Computed values

Task: estimate the PET-OMAD-S (machine-learned potential) result for rhombohedral lead zinc tin sulfide Pb$_{2}$ZnSnS$_{4}$ (space group No. 166).
Answer: minimum optical phonon frequency ω$_{min}$ at the Γ point (imaginary modes negative) 36.47 1/cm

Q: What does PET-OMat-S (machine-learned potential) give for monoclinic magnesium tin mercury selenide MgSn$_{2}$HgSe$_{4}$ (space group No. 10)?
A: The minimum optical phonon frequency ω$_{min}$ at the Γ point (imaginary modes negative) is 28.37 1/cm.

Q: What does SevenNet-0 (machine-learned potential) give for orthorhombic FeCo$_{2}$Pd$_{5}$ intermetallic (space group No. 65)?
A: The minimum optical phonon frequency ω$_{min}$ at the Γ point (imaginary modes negative) is 48.73 1/cm.

Task: estimate the PET-OMat-S (machine-learned potential) result for tetragonal BaPdPb$_{3}$ intermetallic (space group No. 107).
Answer: minimum optical phonon frequency ω$_{min}$ at the Γ point (imaginary modes negative) 40.56 1/cm

Q: What does DFT (LDA) give for orthorhombic H$_{5}$NCl$_{2}$ (space group No. 44)?
A: The minimum optical phonon frequency ω$_{min}$ at the Γ point (imaginary modes negative) is 92.92 1/cm.

Task: estimate the DFT-PBEsol result for Ag2ClI (space group P3m1) (+1% uniaxial strain along [11-20]).
Answer: minimum optical phonon frequency ω$_{min}$ at the Γ point (imaginary modes negative) 16.21 1/cm

Q: What does DFT (r2SCAN) give for orthorhombic PtCoAl intermetallic (space group No. 62) (remark: doubtful)?
A: The minimum optical phonon frequency ω$_{min}$ at the Γ point (imaginary modes negative) is -147.8 1/cm.

Task: estimate the DFT-PBEsol result for cubic NbMnRuGa intermetallic (space group No. 216).
Answer: minimum optical phonon frequency ω$_{min}$ at the Γ point (imaginary modes negative) 195.1 1/cm

Task: estimate the rVV10 result for triclinic C$_{16}$H$_{8}$N$_{2}$ (space group No. 2) (pressure: 3 GPa).
Answer: minimum optical phonon frequency ω$_{min}$ at the Γ point (imaginary modes negative) 80.91 1/cm

Task: estimate the PET-OMat-S+D3(BJ) (machine-learned potential) result for monoclinic Ga$_{2}$In$_{2}$S$_{5}$Se (space group No. 5).
Answer: minimum optical phonon frequency ω$_{min}$ at the Γ point (imaginary modes negative) 51.14 1/cm

Q: What does PET-MAD-S 1.6 (machine-learned potential) give for orthorhombic HgCd$_{2}$S$_{2}$Se (space group No. 44)?
A: The minimum optical phonon frequency ω$_{min}$ at the Γ point (imaginary modes negative) is 26.79 1/cm.

Q: What does MACE-MPA-0 (machine-learned potential) give for rhombohedral ZnBaC$_{2}$O$_{6}$ (space group No. 166)?
A: The minimum optical phonon frequency ω$_{min}$ at the Γ point (imaginary modes negative) is -97.70 1/cm.

Q: What does DFT-PBEsol give for tetragonal TaPd$_{6}$Bi intermetallic (space group No. 123)?
A: The minimum optical phonon frequency ω$_{min}$ at the Γ point (imaginary modes negative) is 57.46 1/cm.

Q: What does MACE-MPA-0 (machine-learned potential) give for LaLi2BiS4 (space group P2/m)?
A: The minimum optical phonon frequency ω$_{min}$ at the Γ point (imaginary modes negative) is -106.1 1/cm.

Task: estimate the DFT (r2SCAN) result for tetragonal Hf$_{4}$Fe$_{3}$Pt intermetallic (space group No. 123).
Answer: minimum optical phonon frequency ω$_{min}$ at the Γ point (imaginary modes negative) 42.76 1/cm

Q: What does PET-OMat-S (machine-learned potential) give for tetragonal MgY$_{2}$Ag intermetallic (space group No. 99)?
A: The minimum optical phonon frequency ω$_{min}$ at the Γ point (imaginary modes negative) is 90.20 1/cm.

Task: estimate the PET-OMAD-S (machine-learned potential) result for monoclinic zirconium platinum silicide Zr$_{7}$PtSi$_{8}$ (space group No. 8).
Answer: minimum optical phonon frequency ω$_{min}$ at the Γ point (imaginary modes negative) -72.63 1/cm

Q: What does DFT-PBEsol give for orthorhombic yttrium tantalum oxide YTa$_{3}$O$_{9}$ (space group No. 62)?
A: The minimum optical phonon frequency ω$_{min}$ at the Γ point (imaginary modes negative) is 42.51 1/cm, the average ε$_{∞}$ is 5.576 and the orientationally averaged refractive index in the long-wavelength limit is 2.361.

Task: estimate the rVV10 result for C28H16N2 (space group C2/c) (at 6 GPa).
Answer: minimum optical phonon frequency ω$_{min}$ at the Γ point (imaginary modes negative) -29.96 1/cm

Task: estimate the DFT (r2SCAN) result for cubic ordered ScAs$_{0.75}$P$_{0.25}$ (space group No. 221).
Answer: minimum optical phonon frequency ω$_{min}$ at the Γ point (imaginary modes negative) 114.8 1/cm

Q: What does PET-OMAD-S (machine-learned potential) give for rhombohedral Hf$_{3}$Si$_{4}$C$_{2}$Ge$_{5}$ (space group No. 160)?
A: The minimum optical phonon frequency ω$_{min}$ at the Γ point (imaginary modes negative) is 11.09 1/cm.

Q: What does DFT-PBEsol give for tetragonal MnPtNi$_{2}$ intermetallic (space group No. 123)?
A: The minimum optical phonon frequency ω$_{min}$ at the Γ point (imaginary modes negative) is 161.7 1/cm.

Q: What does PET-MAD-S 1.6 (machine-learned potential) give for orthorhombic ordered Ta$_{0.75}$Nb$_{0.25}$ (space group No. 63)?
A: The minimum optical phonon frequency ω$_{min}$ at the Γ point (imaginary modes negative) is 78.34 1/cm.

Task: estimate the r2SCAN+D3(BJ) result for orthorhombic C$_{6}$H$_{13}$ClN$_{2}$ (space group No. 36) (pressure: 1 GPa).
Answer: minimum optical phonon frequency ω$_{min}$ at the Γ point (imaginary modes negative) 42.24 1/cm

Task: estimate the Stillinger-Weber (force field) result for trigonal Zn$_{2}$Cd$_{2}$Se$_{3}$Te (space group No. 156).
Answer: minimum optical phonon frequency ω$_{min}$ at the Γ point (imaginary modes negative) 44.65 1/cm

Task: estimate the DFT (LDA) result for SrSiF (space group R-3m).
Answer: minimum optical phonon frequency ω$_{min}$ at the Γ point (imaginary modes negative) 96.76 1/cm

Task: estimate the hybrid DFT (HSE06) result for tetragonal Ru$_{2}$NiSn intermetallic (space group No. 123).
Answer: minimum optical phonon frequency ω$_{min}$ at the Γ point (imaginary modes negative) 86.55 1/cm

Q: What does PET-OMat-S (machine-learned potential) give for rhombohedral Ti$_{4}$Ru$_{3}$ intermetallic (space group No. 148)?
A: The minimum optical phonon frequency ω$_{min}$ at the Γ point (imaginary modes negative) is 156.7 1/cm.

Task: estimate the PET-OMat-S (machine-learned potential) result for LaYLiAl (space group P4mm).
Answer: minimum optical phonon frequency ω$_{min}$ at the Γ point (imaginary modes negative) 84.26 1/cm

Q: What does DFT-PBEsol give for cubic CdScPdNi intermetallic (space group No. 216)?
A: The minimum optical phonon frequency ω$_{min}$ at the Γ point (imaginary modes negative) is 115.5 1/cm.

Q: What does MACE-MPA-0 (machine-learned potential) give for cubic MgMnCuPt intermetallic (space group No. 216) (remark: not the ground state)?
A: The minimum optical phonon frequency ω$_{min}$ at the Γ point (imaginary modes negative) is 100.7 1/cm.

Q: What does AM05 give for CuAlTe2 (space group R3m)?
A: The minimum optical phonon frequency ω$_{min}$ at the Γ point (imaginary modes negative) is 42.02 1/cm.